Simulation summary

orthorhombic Si₂CN₄ (Aea2), point defect Pt_Si
functional: r2SCAN
Bader charge of the Pt atom (defect charge +2): 1.37 e
Bader charge of the Pt atom (defect charge +1): 1.29 e
Bader charge of the Pt atom (defect charge 0): 1.21 e
Bader charge of the Pt atom (defect charge -1): 1.02 e
Bader charge of the Pt atom (defect charge -2): 0.71 e
Bader charge of the Pt atom (defect charge -3): 0.44 e

monoclinic ordered Sc₀.₁₂₅Al₀.₈₇₅N (Cm), point defect Pt_Sc, chemically ordered alloy
functional: r2SCAN
Bader charge of the Pt atom (defect charge +3): 1.17 e
Bader charge of the Pt atom (defect charge +2): 1.02 e
Bader charge of the Pt atom (defect charge +1): 0.84 e
Bader charge of the Pt atom (defect charge 0): 0.62 e
Bader charge of the Pt atom (defect charge -1): 0.26 e
Bader charge of the Pt atom (defect charge -2): -0.16 e

zinc-blende AlP (F-43m), Pt on Al's site
functional: r2SCAN
Bader charge of the Pt atom (defect charge +2): -0.22 e
Bader charge of the Pt atom (defect charge -2): -0.42 e

cubic ordered Ga₀.₈₇₅Al₀.₁₂₅As (F-43m), point defect Pt_Ga, ordered alloy, Wyckoff position 4a, coordinated by 4 As at an average distance of 2.46 Å
functional: r2SCAN
Bader charge of the Pt atom (defect charge 0): -0.38 e
Bader charge of the Pt atom (defect charge -1): -0.40 e
Bader charge of the Pt atom (defect charge -2): -0.49 e

cubic ordered Mg₀.₇₅Cd₀.₂₅Te (P-43m), point defect Pt_Mg, chemically ordered alloy
functional: r2SCAN+rVV10
Bader charge of the Pt atom (defect charge -1): -0.39 e
Bader charge of the Pt atom (defect charge -2): -0.58 e

ceria (CeO2) (Fm-3m), Pt on Ce's site
functional: r2SCAN
Bader charge of the Pt atom (defect charge +6): 2.00 e
Bader charge of the Pt atom (defect charge +3): 1.85 e
Bader charge of the Pt atom (defect charge +2): 1.68 e
Bader charge of the Pt atom (defect charge 0): 1.62 e
Bader charge of the Pt atom (defect charge -2): 0.94 e